Computed values

| compound | symmetry | method | result | experiment |
|---|---|---|---|---|
| manganese iridium phosphide (MnIrP) | Pnma | r²SCAN | average partial charge on manganese by Bader partitioning 0.98 e; average partial charge on iridium by Bader partitioning -0.63 e; average partial charge on phosphorus by Bader partitioning -0.35 e | - |
| Rb2HfF6 (rubidium hexafluorohafnate) | P-3m1 | r²SCAN | cohesive energy including spin-orbit coupling 5.12 eV atom⁻¹ | - |
| intermetallic ZrPdZn2 | P21/m | r²SCAN | main component Vzz of the EFG tensor at Zr 3.33 ×10²¹ V/m²; ηQ(Zr) 0.28; magnitude of the Zr quadrupole coupling constant 14.2 MHz; highest pure quadrupole resonance frequency of zirconium 4.19 MHz; main component Vzz of the EFG tensor at Pd 6.32 ×10²¹ V/m²; ηQ(Pd) 0.68 | - |
| potassium mercury tin telluride (K2HgSnTe4) | I-42m | r²SCAN+rVV10 | average volume per atom 33.8 Å³ per atom | - |
| intermetallic Fe3Al8 | C2/c | r²SCAN | 3d-projected local density of states at the Fermi level per eV per iron atom 0.49; 3p-projected local density of states at the Fermi level per eV per aluminum atom 0.12 | - |
| intermetallic Mg2PdPt6 | P42/mnm | r²SCAN | DOS at EF 0.52 per eV per atom | - |
| C10H10N4S | P-1 | r²SCAN+rVV10 | occupation n_3p per S atom 4.4; occupied S 3p band centre relative to the VBM -1.65 eV | - |
| C10H7Cu3I2N2S | C2/m | r²SCAN+rVV10 | mh at 2° to [100] 1.4 m₀; hole effective mass along the b axis 1.9 m₀; hole effective mass at 2° from the c* axis 28 m₀ | - |
| K4In2Si8O21 | P21/c | r²SCAN | electron band mass 0.54 m₀ | - |
| yttrium scandium gold carbide (Y2Sc4Au3C3) | C2/c | r²SCAN | NN Sc–C separation 2.28 Å; NN Y–C separation 2.51 Å; NN Sc–Au separation 2.87 Å | - |
| Na2SnSi2O7 | P-1 | r²SCAN | energy separation between the two highest valence bands 0.04 eV | - |
| anti-Ruddlesden-Popper Sr4P2O | I4/mmm | HSE06 | calculated VBM–CBM gap 1.92 eV | - |
| silver bismuth chromium oxide (AgBiCr2O8) | P-3m1 | r²SCAN | average partial charge on silver by Bader partitioning 0.81 e; average partial charge on bismuth by Bader partitioning 2.18 e; average partial charge on chromium by Bader partitioning 2.20 e; average partial charge on oxygen by Bader partitioning -0.92 e | - |
| intermetallic Ca2Mg3Cu4 | C2/m | r²SCAN | average volume per atom 19.8 Å³ per atom | - |
| Na2Cr2SiSe6 | C2/m | r²SCAN | occupation n_3d per Cr atom 4.7; occupied Cr 3d band centre relative to the VBM -1.93 eV; occupation n_3p per Si atom 2.3; occupation n_4p per Se atom 4.7; occupied Se 4p band centre relative to the VBM -2.54 eV | - |
| sodium calcium tantalum oxide (Na2Ca3Ta2O9) | R32 | r²SCAN | mh* (ab plane) 6.1 m₀; c-axis hole effective mass 2.4 m₀ | - |
| barium aluminum tin oxide (Ba3AlSn2O9) | P-3m1 | HSE06 | largest absolute integrated magnetization in any O atomic sphere 0.15 μ_B | - |
| potassium lanthanum neodymium telluride (K3La2NdTe6) | C2/m | r²SCAN+rVV10 shifted to the HSE06 gap | long-wavelength refractive index 2.46; ion-clamped dielectric constant 6.06; n at 589 nm 2.76; double refraction at long wavelengths 0.165; double refraction for 589 nm light 0.283; E_onset (direct absorption, α = 1/μm) 2.72 eV | - |
| VB | Pnma | r²SCAN | shear modulus of elasticity 251 GPa; elastic modulus (E) 583 GPa; ν 0.16; theoretical density 5.70 g cm⁻³; bulk modulus 287 GPa; elastic anisotropy index Aᵁ 0.07 | VB (Cmcm): density 5.6 g/cm³ (specific gravity) |
| Se2O3F2 | P-1 | r²SCAN+rVV10 | effective electron mass at 17° to the ab-plane normal 1.6 m₀; effective mass mn* for electrons 19° away from [110] 3.9 m₀; effective mass mn* for electrons 23° away from [1−10] 8.4 m₀ | - |
| intermetallic SrLaMg10 | Pmmm | r²SCAN | λ at the reflectance dip 580 nm; reflectance at the dip 67 % | - |
| C14H18Br2I2N2 | P-1 | r²SCAN+rVV10 shifted to the HSE06 gap | RI at 589 nm (vibration direction 30° from a) 1.62; refractive index at 589 nm in a direction 46° from the b axis 1.90; 589 nm refractive index for polarization 43° off the c-axis 2.34 | - |
| lanthanum iridium antimonide (LaIrSb2) | Cmmm | r²SCAN+rVV10 | 5d-projected local density of states at the Fermi level per eV per lanthanum atom 0.11; 4f-projected local density of states at the Fermi level per eV per lanthanum atom 0.028; 5d-projected local density of states at the Fermi level per eV per iridium atom 0.071; 5s-projected local density of states at the Fermi level per eV per antimony atom 0.015; 5p-projected local density of states at the Fermi level per eV per antimony atom 0.089 | - |
| intermetallic Ti6NbIn | Pm-3 | r²SCAN | elastic modulus c11 177 GPa; elastic modulus c12 81.5 GPa; elastic modulus c44 34.4 GPa | - |